Rb2ZnGeSe4 in P4/nbm was studied in DFT (r2SCAN), where its calculated bandgap equals 1.7 eV.
Within v2-sregTM, AgRhSe2 in R-3m (same cell size and shape as NaRhSe2) (remark: doubtful: the gap is so narrow that the bands may be crossed or inverted) is found to have a calculated bandgap of 0.1 eV.
Within PBE0, Ge2Bi2Te5 in P1 is found to have a calculated bandgap of 1.1 eV.
Within GW (G0W0@r²SCAN), C10H6B2F4N4 in C2/m (at a pressure of 6 GPa) is found to have a calculated bandgap of 6.0 eV.
Within DD-RSH-CAM, C6N4 in P21/c (-0.8% biaxial strain in the (010) plane) is found to have a calculated bandgap of 4.4 eV.
Hg3Zn2S5 in I-4m2 (+0.5% uniaxial strain along [001]) was studied in optB88-vdW, where its calculated bandgap equals 0.3 eV.
TaRuCoPt in Pmmm was studied in BEEF-vdW, where its calculated bandgap equals 0.0 eV.
ordered Na0.5Li0.5TaO3 in R3 (ordered R3 structure with 50% unlike-atom pairs) was studied in hybrid DFT (HSE06), where its calculated bandgap equals 3.5 eV.
Tl2SnBr6 in Fm-3m was studied in WC, where its calculated bandgap equals 1.1 eV.
In4B3P7 in Imm2 (at 3 GPa) was studied in WC, where its calculated bandgap equals 0.3 eV.
Within HSEsol, Ta4Os2NiPdSn4 in I-4 is found to have a calculated bandgap of 0.8 eV.
Within BLYP, ordered Sc0.6In0.4N in Immm is found to have a calculated bandgap of 1.1 eV.
Within PBEsol+DMFT, Mn3Sn in Pm-3n (remark: not the ground state) is found to have a calculated bandgap of 0.0 eV. Experiment gives Mn3Sn (P63/mmc) a band gap of 0 eV (a metal, no gap).
HfSeBr2 in R3m was studied in hybrid DFT (HSE06), where its calculated bandgap equals 3.0 eV.
Within rSCAN, K2CaPbBr6 in Fm-3m is found to have a calculated bandgap of 4.2 eV.
Within hybrid DFT (HSE06), NpGe3 in P4/mmm is found to have a calculated bandgap of 0.0 eV.
Within DFT (r2SCAN), ordered Hf0.5Ti0.5Rh3In2 in Amm2 ((001) plane strained biaxially by +1%) is found to have a calculated bandgap of 0.0 eV.
Within DFT (r2SCAN), CoPtAl2 in P21 (uniaxially strained by +1.5% along [100]) is found to have a calculated bandgap of 0.0 eV.
Within LAK, IrCoCu2Al6 in P3m1 is found to have a calculated bandgap of 0.0 eV.
Within hybrid DFT (HSE06), Ba2Ca2Hg4BiSb3 in Cm is found to have a calculated bandgap of 0.0 eV.
antifluorite K2ReCl6 in Fm-3m (+1.5% uniaxial strain along [001]) was studied in evGW@r²SCAN (remark: not the ground state), where its calculated bandgap equals 4.8 eV.
Pt6Mn5Fe in C2/m (same cell size and shape as Ni6Mn5Fe) was studied in hybrid DFT (HSE06) (remark: doubtful: it relaxed to a cell whose proportions differ from the given one's by over 8%), where its calculated bandgap equals 0.0 eV.
Within hybrid DFT (HSE06), In2CS in I-42d (uniaxially strained by +4.5% along [110]) is found to have a calculated bandgap of 1.4 eV.
Within GLLB-SC, SrTiV2O8 in P-3m1 ((11-20) plane strained biaxially by +1.2%) is found to have a calculated bandgap of 4.2 eV.